Calculated properties

- NH₃(ads) → NH₂(ads) + H(ads) on Mo(110) at a NH precoverage of 7.1 nm⁻², surface cell area 1.12 nm²: r2SCAN+rVV10//rev-vdW-DF2 (remark: the same calculation in rev-vdW-DF2 missed its lab check on clean surfaces' barriers; the layer has a lower arrangement that the search missed; counts from the reactant's rearranged layer; the search may have missed a lower arrangement of the layer) transition-state energy relative to the separately adsorbed products 1.58 eV, difference in gas-referenced transition-state energy between the covered and clean surfaces (covered − clean) 0.29 eV
- the reaction CH3OH* → CH2OH* + H* on Rh(111) precovered with 3.0 CH2CHCH2 per nm², 1.01 nm² cell: RPBE//rev-vdW-DF2 transition-state energy relative to the separately adsorbed products 0.62 eV